Calculated properties

r2SCAN on r2SCAN+rVV10 geometries run on Al2O3 (amorphous, 7.2 surface OH per nm²), surface Al atom (bonded to 4 O, and to O of the adsorbate; 1.8 Å below the adsorbate-free surface's top heavy atom) beside reacted MeSO3H (split into CH3O3S (on Al) and H (on O)), coverage 0.90 per nm² (remark: one small patch, and a learned potential made the glass; the surface is metastable, as it has a lower form; other products may be lower) finished: ground-state partial charge on Al from Bader analysis = 2.53 e, final-state Bader charge of Al, including the core-hole charge = 2.98 e
r²SCAN run on AlN, Si-B pair (Si_Al–B_Al), charge +1 finished: Bader charge on a single Al atom at 3.3 Å from the defect centre = 2.40 e, Bader charge on a single N atom at 3.4 Å from the defect centre = -2.38 e, Bader charge on a single Al atom at 3.9 Å from the defect centre = 2.40 e, Bader charge on a single Al atom at 4.0 Å from the defect centre = 2.40 e, Bader charge on a single Al atom at 4.5 Å from the defect centre = 2.40 e
r2SCAN on r2SCAN+rVV10 geometries run on clean NiAl(110) surface, surface Al atom (bonded to 6 Ni and 2 Al, and to F of the adsorbate; 0.3 Å above the adsorbate-free surface's top heavy atom) beside adsorbed atomic F, coverage 1.08 per nm² finished: ground-state partial charge on Al from Bader analysis = 1.91 e, final-state Bader charge of Al, including the core-hole charge = 0.73 e
r2SCAN on r2SCAN+rVV10 geometries run on bare RuAl(110), Al atom (bonded to 2 C, and to 2 Ru of the surface) of intact adsorbed AlHMe2, coverage 1.00 per nm² (remark: partly dissociated, with a bond stretched by over 18%; at best metastable, as a reacted form is lower) finished: ground-state partial charge on Al from Bader analysis = 2.14 e, final-state Bader charge of Al, including the core-hole charge = 1.53 e, change in adsorbate Bader electron population from the ground state to the core-hole state (overestimates electron transfer) = 1.29